DFT results

crystal  method  remark  distance to the nearest Ta atom (at the easiest hop's saddle) [Å]  height above the clean surface's outermost atom (at the easiest hop's saddle) [Å]  Bader charge (at the easiest hop's saddle) [e]  magnitude of its Hirshfeld spin moment (at the easiest hop's saddle) [μB]
single adatom of Co on Ta(110) with one quarter of its top-layer sites taken by Ti  PBEsol  functionals disagree on its spin; the added element's arrangement is assumed  2.29  1.70  -0.66  0.00